- hexagonal Li1 Pa3 Sb5 (space group P6$_3$/mcm, no. 193), no spin: r2SCAN+rVV10 energy of formation -0.64 eV/atom
- orthorhombic Co1 H7 K2 (space group Imm2, no. 44): GGA-PBE energy of formation -0.18 eV/atom
- TlMo3O8 (space group P-3m1): r²SCAN energy of formation -1.95 eV/atom
- tetragonal Ga1 Mn1 Pd2 (space group I4/mmm, no. 139): r²SCAN energy of formation -0.59 eV/atom; vs measured: Ga1 Mn1 Pd2 (L21, Fm-3m): formation enthalpy -218 kJ/mol
- cubic As1 Li2 Na1 (space group Fm$\bar{3}$m, no. 225): r2SCANh energy of formation -0.73 eV/atom
- rhombohedral Er1 K1 Te2 (space group R$\bar{3}$m, no. 166): r2SCAN+rVV10 energy of formation -1.63 eV/atom
- trigonal H3 Mn5 Re1 (space group P31m, no. 157): GGA-PBE energy of formation -0.01 eV/atom
- MoCoB2 (space group Pnma): r²SCAN energy of formation -0.35 eV/atom